Calculated properties

Task: estimate the r2SCAN+D3(BJ) result for Sn4S5Se2Te (P3m1) (-2.25% uniaxial strain along [11-20], other dimensions held).
Answer: average nearest-neighbor distance ⟨d$_{NN}$⟩ 2.617 angstrom, distance from tin to the closest atom in its first coordination shell 2.573 angstrom and distance from Sn to its farthest first-shell neighbor 2.886 angstrom

Q: What does HSE give for K$_{6}$OSe$_{2}$ (P-3m1, trigonal) (sheared by +1.5% between the [1-100] and [0001] axes)?
A: The average nearest-neighbor distance ⟨d$_{NN}$⟩ is 2.754 angstrom, the distance from potassium to the closest atom in its first coordination shell is 2.578 angstrom and the distance from K to its farthest first-shell neighbor is 2.578 angstrom.

Task: estimate the r²SCAN result for intermetallic Fe$_{3}$Ni$_{2}$ (P4/mmm, tetragonal) (+1.6% strain along the [100] axis, no transverse cell relaxation).
Answer: average nearest-neighbor distance ⟨d$_{NN}$⟩ 2.506 angstrom, distance from iron to the closest atom in its first coordination shell 2.506 angstrom and distance from Fe to its farthest first-shell neighbor 2.638 angstrom

Q: What does r²SCAN give for Sc4PAsBi2 (P2/m) (-3% biaxial strain in the (010) plane, other dimensions held)?
A: The average nearest-neighbor distance ⟨d$_{NN}$⟩ is 2.709 angstrom, the distance from phosphorus to the closest atom in its first coordination shell is 2.626 angstrom and the distance from P to its farthest first-shell neighbor is 2.678 angstrom.

Task: estimate the GGA-PBEsol result for intermetallic RhIrAl (Fmmm, orthorhombic) (in the unit cell of RhCoAl).
Answer: average nearest-neighbor distance ⟨d$_{NN}$⟩ 2.425 angstrom and mean bond length between the Ir site and its 9 nearest neighbours 2.636 angstrom

Q: What does HSE06+D3 give for C$_{14}$H$_{18}$Ag$_{2}$Cl$_{4}$N$_{2}$ (C2/m, monoclinic) (+3% biaxial strain in (001), no Poisson relaxation)?
A: The average nearest-neighbor distance ⟨d$_{NN}$⟩ is 1.304 angstrom, the distance from nitrogen to the closest atom in its first coordination shell is 1.346 angstrom and the distance from N to its farthest first-shell neighbor is 1.348 angstrom.

Q: What does GGA-PBEsol give for intermetallic MnPtPd$_{2}$ (P4/mmm, tetragonal) (in the unit cell of MnPtNi$_{2}$)?
A: The average nearest-neighbor distance ⟨d$_{NN}$⟩ is 2.576 angstrom and the mean bond length between the Pd site and its 12 nearest neighbours is 2.577 angstrom.

Task: estimate the GGA-PBEsol result for intermetallic NbFeIrNi (Pmmm, orthorhombic) (collinear up-up-down state).
Answer: average nearest-neighbor distance ⟨d$_{NN}$⟩ 2.621 angstrom

Q: What does GGA-PBEsol give for HgZnSSe (R3m, rhombohedral) (+3% biaxial strain in (0001), no Poisson relaxation)?
A: The average nearest-neighbor distance ⟨d$_{NN}$⟩ is 2.488 angstrom, the distance from mercury to the closest atom in its first coordination shell is 2.549 angstrom and the distance from Hg to its farthest first-shell neighbor is 2.645 angstrom.

Task: estimate the r²SCAN result for intermetallic CoNi$_{4}$ (Immm, orthorhombic) (in the unit cell of RuNi$_{4}$).
Answer: average nearest-neighbor distance ⟨d$_{NN}$⟩ 2.483 angstrom and mean bond length between the Co site and its 12 nearest neighbours 2.503 angstrom

Task: estimate the r²SCAN result for Sr2Au2PAs (P-6m2) (+2.4% uniaxial strain along [11-20], other dimensions held).
Answer: average nearest-neighbor distance ⟨d$_{NN}$⟩ 2.807 angstrom, distance from strontium to the closest atom in its first coordination shell 3.290 angstrom and distance from Sr to its farthest first-shell neighbor 3.387 angstrom

Q: What does r2SCAN+D3(BJ) give for C₁₂H₈Br₂AgN₄ (P1̄, #2) (using the C₁₂H₈Br₂CuN₄ cell parameters)?
A: The average nearest-neighbor distance ⟨d$_{NN}$⟩ is 1.286 angstrom and the mean bond length between the Ag site and its 2 nearest neighbours is 2.163 angstrom.

Q: What does r²SCAN give for the yttrium chromium carbide Y$_{2}$Cr$_{2}$C$_{3}$ (C2/m, monoclinic) (+2% biaxial strain in (001), no Poisson relaxation)?
A: The average nearest-neighbor distance ⟨d$_{NN}$⟩ is 2.094 angstrom, the distance from carbon to the closest atom in its first coordination shell is 1.912 angstrom and the distance from C to its farthest first-shell neighbor is 1.976 angstrom.

Task: estimate the HSE result for PbGeSi$_{4}$N$_{8}$ (I-4, tetragonal) (sheared by +1.5% between the [100] and [001] axes).
Answer: average nearest-neighbor distance ⟨d$_{NN}$⟩ 1.762 angstrom, distance from germanium to the closest atom in its first coordination shell 1.888 angstrom and distance from Ge to its farthest first-shell neighbor 1.903 angstrom

Q: What does HSE give for rhombohedral LaAlO3 (R-3c) (+2.4% shear strain between [1-100] and [11-20])?
A: The average nearest-neighbor distance ⟨d$_{NN}$⟩ is 2.013 angstrom, the distance from lanthanum to the closest atom in its first coordination shell is 2.472 angstrom and the distance from La to its farthest first-shell neighbor is 2.942 angstrom.

Q: What does GGA-PBEsol give for FeCo3Au3 (Cm) (+3% uniaxial strain along [100], other dimensions held)?
A: The average nearest-neighbor distance ⟨d$_{NN}$⟩ is 2.518 angstrom, the distance from gold to the closest atom in its first coordination shell is 2.643 angstrom and the distance from Au to its farthest first-shell neighbor is 2.946 angstrom.

Task: estimate the GGA-PBEsol result for the potassium indium selenide KInSe$_{2}$ (R-3m, rhombohedral) (in the unit cell of AgInSe$_{2}$).
Answer: average nearest-neighbor distance ⟨d$_{NN}$⟩ 2.734 angstrom and mean bond length between the K site and its 6 nearest neighbours 2.909 angstrom

Task: estimate the GGA-PBEsol result for CoNi5O8 (F-43m) (+2% biaxial strain in the (111) plane, other dimensions held).
Answer: average nearest-neighbor distance ⟨d$_{NN}$⟩ 1.908 angstrom, distance from nickel to the closest atom in its first coordination shell 1.902 angstrom and distance from Ni to its farthest first-shell neighbor 1.981 angstrom

Q: What does r²SCAN give for AgCu8 (P-31m) (+1% uniaxial strain along [1-100], other dimensions held)?
A: The average nearest-neighbor distance ⟨d$_{NN}$⟩ is 2.520 angstrom, the distance from silver to the closest atom in its first coordination shell is 2.595 angstrom and the distance from Ag to its farthest first-shell neighbor is 2.631 angstrom.

Q: What does GGA-PBEsol give for intermetallic MnFe$_{2}$PtNi$_{2}$ (P4mm, tetragonal) (+2% biaxial strain in (001), no Poisson relaxation) (remark: doubtful)?
A: The average nearest-neighbor distance ⟨d$_{NN}$⟩ is 2.535 angstrom, the distance from platinum to the closest atom in its first coordination shell is 2.667 angstrom and the distance from Pt to its farthest first-shell neighbor is 2.713 angstrom.

Q: What does HSE give for AgSbSe (Pnma) (+1.6% uniaxial strain along [001], other dimensions held)?
A: The average nearest-neighbor distance ⟨d$_{NN}$⟩ is 2.594 angstrom, the distance from antimony to the closest atom in its first coordination shell is 2.555 angstrom and the distance from Sb to its farthest first-shell neighbor is 2.896 angstrom.

Q: What does r²SCAN give for the lead cadmium telluride PbCdTe$_{2}$ (C2/m, monoclinic) (in the unit cell of PbZnTe$_{2}$)?
A: The average nearest-neighbor distance ⟨d$_{NN}$⟩ is 2.850 angstrom and the d$_{avg}$ (Cd site to first-shell neighbours) is 2.816 angstrom.

Task: estimate the GGA-PBEsol result for BaAgTeF (P4/nmm, tetragonal) (in the unit cell of EuAgTeF).
Answer: average nearest-neighbor distance ⟨d$_{NN}$⟩ 2.666 angstrom and mean bond length between the Ba site and its 4 nearest neighbours 2.558 angstrom

Q: What does r²SCAN give for Ga$_{3}$Al$_{5}$N$_{7}$P (P3m1, trigonal) (sheared by +1.5% between the [1-100] and [0001] axes)?
A: The average nearest-neighbor distance ⟨d$_{NN}$⟩ is 1.935 angstrom, the distance from gallium to the closest atom in its first coordination shell is 1.950 angstrom and the distance from Ga to its farthest first-shell neighbor is 2.197 angstrom.